Calculated properties

[r2SCAN meta-GGA] Mo2Ag6O9 in R-3m, no. 166: ΔEf = -1.06 eV atom⁻¹
[r2SCAN meta-GGA] CoRhGe2 in P21: ΔEf = -0.23 eV atom⁻¹
[r2SCAN meta-GGA] Ti3O4 in Cmmm, no. 65: ΔEf = -2.98 eV atom⁻¹
[r²SCANh] Zn16AuGe8Si8As31 in P1, no. 1: ΔEf = -0.23 eV atom⁻¹
[r2SCAN meta-GGA] NbMg2Na3O6 in Fddd, no. 70: ΔEf = -2.60 eV atom⁻¹
[r2SCAN meta-GGA] Ba3V6O19 in P1, no. 1: ΔEf = -2.71 eV atom⁻¹
[r2SCAN meta-GGA] MoHfO5 in Pnma, no. 62: ΔEf = -2.73 eV atom⁻¹
[r2SCAN meta-GGA] Hf5SnN8 in C2/m: ΔEf = -1.48 eV atom⁻¹